- non-crystalline HfO2 with 6.7 surface OH groups per square nanometer, tetrakis(dimethylamido)hafnium adsorbed on a full inhibitor layer of dichlorodimethylsilane (bound by SiMe2Cl2 + H* → SiC2H6Cl* + HCl; 3.3 per nm²), less one molecule per cell,, 1.19 nm² surface unit cell, gas-phase pressure of 10 Pa: transition-state theory on HSE06-D3(BJ)//r²SCAN+rVV10 (remark: not checked against measurements; one patch of a glass that a learned potential made; with estimated vibrations) log10 of the equilibrium site occupancy (fraction of sites) by the intact molecule at 250 °C, neglecting reactions -7.7
- bare TiN(100), reaction LaCp3 → La(C5H5)2* + C5H5* (LaCp3 = tris(cyclopentadienyl)lanthanum), 1.16 nm² cell: RPBE//r²SCAN+rVV10 (remark: not checked against measurements; the path was followed in a higher electronic state) ΔE_rxn (separated reactants → adsorbed products) 1.65 eV